First-principles data

## reaction Si(CH3)(N(C(CH3)(NCH3))(CH3))* → SiN(C(CH3)(NCH3))(CH3)* + CH3* on Cu(111)
optB88-vdW//rev-vdW-DF2 results
remark: not checked against measurements
reaction energy (each species adsorbed separately): 0.98 eV

## H transfer from adsorbed EtCpH to the Ir(111) surface to form adsorbed EtCp, EtCpH: 1-ethylcyclopentadiene
rev-vdW-DF2 results
remark: not checked against measurements
reaction energy (each species adsorbed separately): -0.39 eV

## SiCl₃N(CH₃)₂* → SiCl₂N(CH₃)₂* + Cl* on Co/Si-terminated CoSi₂(110)
r²SCAN+rVV10//rev-vdW-DF2 results
remark: not checked against measurements
reaction energy (each species adsorbed separately): -1.17 eV

## Langmuir–Hinshelwood reaction between Si₃H₈* and Br* giving SiH₃SiH₂SiH₂* and HBr* on Si-terminated TiSi(210) (axis convention b < c < a)
r²SCAN+rVV10//rev-vdW-DF2 results
remark: not checked against measurements; an adsorbate has partly split
reaction energy (each species adsorbed separately): 0.95 eV

## elementary step CCHCHCC* + * → CHCHC* + C2* on Al-terminated RuAl(100)
RPBE//rev-vdW-DF2 results
remark: not checked against measurements
reaction energy (each species adsorbed separately): 0.46 eV

## Al(CH₃)₂ClI* dissociation to Al(CH₃)₂Cl* + I* on the (110) face of the γ phase of TiAl, Al-terminated
r²SCAN+rVV10//rev-vdW-DF2 results
remark: this method puts whole depositions too far uphill; the slab's lower magnetic state isn't used
reaction energy (each species adsorbed separately): -0.30 eV

## a-Al₂O₃ (7.2 OH/nm²), reaction [C5H7O2]* + MoO2Cl2 → Cl* + [C5H7O2]MoO2Cl* at a full inhibitor layer of acetylacetone (enol) (bound by Hacac + OH* → C5H7O2* + H2O; 3.6 per nm²), less one molecule per cell,, 1.11 nm² cell
HSE06-D3(BJ)//r²SCAN+rVV10 results
remark: not checked against measurements; a surface atom is drawn up, over an unknown barrier; one patch of a glass that a learned potential made; the slab has a lower form
reaction energy (from the separated reactants to the adsorbed products): -0.29 eV

## the reaction H2O* + F* → HF* + OH* on W(110)
r²SCAN+rVV10//rev-vdW-DF2 results
remark: not checked against measurements
reaction energy (each species adsorbed separately): 0.29 eV